Calculated properties

gaseous P(CF3)3, name: tris(trifluoromethyl)phosphine / ωB97M-V//ωB97X-D3(BJ) (remark: not checked against measurements) / AIE: 10.74 eV / adiabatic EA: 0.65 eV / VDE of the anion: 2.84 eV
adatom of oxygen on the (100)-oriented copper surface, lowest-energy site at a coverage of 1.7 O/nm² / BEEF-vdW on rescaled rev-vdW-DF2 geometries (remark: the same calculation in rev-vdW-DF2 missed its lab check on pure metals) / formation energy of adsorbed O from H₂O(g) with H₂(g) as by-product (negative means exothermic): 0.46 eV
reaction MoCl5(g) + 5/2 chd(g) → Mo(s) + 5/2 C6H6(g) + 5 HCl(g), chd: 1,3-cyclohexadiene / ωB97M-V with measured sublimation enthalpies (remark: this method missed its lab check) / reaction enthalpy ΔH at T = 298 K: -1.72 eV
removal of one oxygen atom from an isolated WO(NH₂) molecule to leave W(NH₂) / CCSD(T)//ωB97X-D3(BJ) (remark: not checked against measurements; a ground state's spin is unsure) / bond cleavage energy at 0 K: 7.36 eV
amorphous indium gallium oxide with an atomic In:Ga ratio of 1:1, O atom (bonded to 3 In and 1 Ga at 2.03 to 2.29 Å), quenched structure 1, no defects / r²SCAN (remark: such values missed their lab check; a learned potential made the glass) / C_Q (e²qQ/h) of ¹⁷O: -1.71 MHz / electric-field-gradient (EFG) asymmetry η: 0.85
near-interface Sn_Ga plus H in an a-Al₂O₃/a-InGaZnO₄ stack, depth in a-InGaZnO₄ = 0.6 Å, relative to interface 1 / HSE (remark: one site in one model; includes a wider rearrangement of the stack; not checked against measurements) / binding energy (positive if bound) relative to interstitial H 4.7 Å into the amorphous InGaZnO₄, Fermi level at the VBM of amorphous InGaZnO₄: -0.22 eV / Eb(H) referenced to H interstitial 4.7 Å inside a-InGaZnO₄, bound > 0, EF = midgap of a-InGaZnO₄: -0.22 eV / binding energy of H relative to interstitial H at 4.7 Å into the amorphous InGaZnO₄, positive for bound, EF at the a-InGaZnO₄ CBM: -0.22 eV
the gas-phase dissociative ionization e⁻ + IrO2 → IrO⁺ + O + 2 e⁻ / ωB97M-V//ωB97X-D3(BJ) (remark: not checked against measurements; unsure, as CCSD(T) disagrees; includes a large, rough spin-orbit shift) / thermodynamic threshold energy at 0 K: 14.59 eV
the reaction CCN* → C2* + N* on Ru(10-15) / optB88-vdW//rev-vdW-DF2 (remark: the same calculation in rev-vdW-DF2 missed its lab check) / forward barrier Ea,fwd, referenced to the adsorbed reactant: 1.50 eV
initially bare Ni(111), after adsorbing 14.4 S per nm², 0.62 nm² cell / rev-vdW-DF2//r2SCAN+rVV10 (remark: a rebuilt layer, which a real surface needn't reach; its electronic state is in doubt; r2SCAN+rVV10 missed its lab check on level shifts) / φ: 5.39 eV / work function change relative to the unmodified surface: 0.05 eV
gaseous MoS2⁺, cation of: molybdenum disulfide / ωB97M-V//ωB97X-D3(BJ) / ground state multiplicity M: 2
aqueous conversion of [TiF(H2O)5]²⁺ (octahedral, doublet) to [TiF(H2O)6]²⁺ (pentagonal bipyramidal, doublet), H₂O(l) used to balance the equation / ωB97M-V/SMD//B3LYP-D4 with no outer waters (remark: not checked against measurements) / standard Gibbs free energy change at 25 °C: 28.7 kJ/mol
a-SiO₂ with 4.1 OH/nm², reaction O-H* + O-HfBr3* → (O)2HfBr2* + HBr (later ligand exchange; following O-H* + HfBr4 → O-HfBr3* + HBr; the grafted Hf is bonded to one O and one OH of the surface), lateral cell area of 1.45 nm² / rev-vdW-DF2//r2SCAN+rVV10 (remark: r2SCAN+rVV10 missed its lab check on barriers; one patch of a glass that a learned potential made) / activation energy: 0.60 eV / reverse activation energy from the adsorbed products: 0.21 eV / energetic span of the reaction path, desorption included (largest rise from any state to a later one): 0.74 eV